{"compound": "AgZn2Ga4", "space_group": "P1", "method": "r2SCAN", "density of electronic states at εF [per eV per atom]": 0.30}